DFT results

Nb3GaC2 [P63/mmc] by GGA-PBEsol => phonon-limited resistivity at 300 K along the best direction 39.42 μΩ cm, ratio of the highest to the lowest resistivity by direction 1.96, phonon-limited resistivity at 77 K by Ziman's formula 4.28 μΩ cm, rise of the phonon-limited resistivity with temperature at 300 K 0.460 % per K, Drude lifetime of the electrons at 300 K 13.2 fs, plasma energy in PBEsol 2.81 eV
V3SiC [Cmcm] by r²SCAN => phonon-limited resistivity at 300 K along the best direction 28.10 μΩ cm
CrB-type NbB [Cmcm] by r²SCAN => phonon-limited resistivity at 300 K along the best direction 8.37 μΩ cm
Y3C [Immm] by r²SCAN => phonon-limited resistivity at 300 K along the best direction 53.74 μΩ cm
Pd5BiSe2 [I4/mmm] by GGA-PBEsol => phonon-limited resistivity at 300 K along the best direction 37.22 μΩ cm, ratio of the highest to the lowest resistivity by direction 3.32, phonon-limited resistivity at 77 K by Ziman's formula 10.32 μΩ cm, rise of the phonon-limited resistivity with temperature at 300 K 0.344 % per K, Drude lifetime of the electrons at 300 K 5.8 fs, plasma energy in PBEsol 4.15 eV
W3Si4 [I4/mmm] by GGA-PBEsol => phonon-limited resistivity at 300 K along the best direction 16.56 μΩ cm, ratio of the highest to the lowest resistivity by direction 1.17, phonon-limited resistivity at 77 K by Ziman's formula 2.06 μΩ cm, rise of the phonon-limited resistivity with temperature at 300 K 0.397 % per K, Drude lifetime of the electrons at 300 K 34.9 fs, plasma energy in PBEsol 2.76 eV
NbVGeC [P-3m1] by r²SCAN => phonon-limited resistivity at 300 K along the best direction 27.25 μΩ cm
Zr3GeO [Cmcm] by r²SCAN => phonon-limited resistivity at 300 K along the best direction 29.34 μΩ cm